DFT results

zinc- and tantalum-codoped wurtzite GaN, with 16.7% and 8.33% of cation sites occupied, respectively, stress-free, one quasi-random Ga36Zn8Ta4N48 cell / r²SCAN+rVV10 / average Z*_Born(N) for directions perpendicular to c -2.66 e / mean Z*zz of N (z ∥ c) -2.82 e
beryllium- and zirconium-codoped wurtzite AlN, with 4.17% and 4.17% of cation sites occupied, respectively, stress-free, one quasi-random Al44Be2Zr2N48 cell / r²SCAN+rVV10 / average Z*_Born(N) for directions perpendicular to c -2.57 e / mean Z*zz of N (z ∥ c) -2.74 e
zinc- and germanium-codoped wurtzite GaN, with 16.7% and 16.7% of cation sites occupied, respectively, stress-free, one quasi-random Ga32Zn8Ge8N48 cell / r²SCAN+rVV10 / average Z*_Born(N) for directions perpendicular to c -2.62 e / mean Z*zz of N (z ∥ c) -2.74 e
w-Al₀.₇₅Sc₀.₂₅N:Lu with Lu at 8.33% of cation sites, stress-free, one quasi-random Al32Sc12Lu4N48 cell / r²SCAN+rVV10 / average Z*_Born(N) for directions perpendicular to c -2.74 e / mean Z*zz of N (z ∥ c) -2.91 e
calcium- and tantalum-codoped wurtzite AlN, with 4.17% and 2.08% of cation sites occupied, respectively, stress-free, one quasi-random Al45Ca2TaN48 cell / r²SCAN+rVV10 / average Z*_Born(N) for directions perpendicular to c -2.56 e / mean Z*zz of N (z ∥ c) -2.72 e
calcium- and zirconium-codoped wurtzite GaN, with 12.5% and 12.5% of cation sites occupied, respectively, stress-free, one quasi-random Ga36Ca6Zr6N48 cell / r²SCAN+rVV10 / average Z*_Born(N) for directions perpendicular to c -2.77 e / mean Z*zz of N (z ∥ c) -2.91 e
calcium- and tantalum-codoped wurtzite GaN, with 4.17% and 2.08% of cation sites occupied, respectively, stress-free, one quasi-random Ga45Ca2TaN48 cell / r²SCAN+rVV10 / average Z*_Born(N) for directions perpendicular to c -2.66 e / mean Z*zz of N (z ∥ c) -2.80 e
indium- and yttrium-codoped wurtzite AlN, with 16.7% and 16.7% of cation sites occupied, respectively, stress-free, one quasi-random Al32In8Y8N48 cell / r²SCAN+rVV10 / average Z*_Born(N) for directions perpendicular to c -2.71 e / mean Z*zz of N (z ∥ c) -2.85 e
w-Al₀.₆₇Sc₀.₃₃N:Y with Y at 16.7% of cation sites, (0001) film at -2% biaxial strain, one quasi-random Al24Sc16Y8N48 cell / r²SCAN+rVV10 / average Z*_Born(N) for directions perpendicular to c -2.89 e / mean Z*zz of N (z ∥ c) -2.99 e
wurtzite GaN with Mg on 25% of the cation sites and Nb on 12.5% of the cation sites, stress-free, one quasi-random Ga30Mg12Nb6N48 cell / r²SCAN+rVV10 / average Z*_Born(N) for directions perpendicular to c -2.68 e / mean Z*zz of N (z ∥ c) -2.84 e
w-Al₀.₇₅Sc₀.₂₅N:Gd with Gd at 16.7% of cation sites, stress-free, one quasi-random Al28Sc12Gd8N48 cell / r²SCAN+rVV10 / average Z*_Born(N) for directions perpendicular to c -2.85 e / mean Z*zz of N (z ∥ c) -2.99 e
strontium- and silicon-codoped wurtzite GaN, with 8.33% and 8.33% of cation sites occupied, respectively, stress-free, one quasi-random Ga40Sr4Si4N48 cell / r²SCAN+rVV10 / average Z*_Born(N) for directions perpendicular to c -2.68 e / mean Z*zz of N (z ∥ c) -2.81 e
magnesium- and silicon-codoped wurtzite GaN, with 8.33% and 8.33% of cation sites occupied, respectively, stress-free, one quasi-random Ga40Mg4Si4N48 cell / r²SCAN+rVV10 / average Z*_Born(N) for directions perpendicular to c -2.61 e / mean Z*zz of N (z ∥ c) -2.74 e
indium- and lutetium-codoped wurtzite AlN, with 8.33% and 8.33% of cation sites occupied, respectively, stress-free, one quasi-random Al40In4Lu4N48 cell / r²SCAN+rVV10 / average Z*_Born(N) for directions perpendicular to c -2.60 e / mean Z*zz of N (z ∥ c) -2.75 e
wurtzite GaN with Zn on 16.7% of the cation sites and Zr on 16.7% of the cation sites, (0001) film at -2% biaxial strain, one quasi-random Ga32Zn8Zr8N48 cell / r²SCAN+rVV10 / average Z*_Born(N) for directions perpendicular to c -2.77 e / mean Z*zz of N (z ∥ c) -2.93 e
magnesium- and tantalum-codoped wurtzite GaN, with 25% and 12.5% of cation sites occupied, respectively, stress-free, one quasi-random Ga30Mg12Ta6N48 cell / r²SCAN+rVV10 / average Z*_Born(N) for directions perpendicular to c -2.64 e / mean Z*zz of N (z ∥ c) -2.79 e
wurtzite GaN with Zn on 8.33% of the cation sites and Hf on 8.33% of the cation sites, (0001) film at 0% biaxial strain, one quasi-random Ga40Zn4Hf4N48 cell / r²SCAN+rVV10 / average Z*_Born(N) for directions perpendicular to c -2.68 e / mean Z*zz of N (z ∥ c) -2.85 e
wurtzite Ga0.75Sc0.25N with La on 8.33% of the cation sites, stress-free, one quasi-random Ga32Sc12La4N48 cell / r²SCAN+rVV10 / average Z*_Born(N) for directions perpendicular to c -2.91 e / mean Z*zz of N (z ∥ c) -3.04 e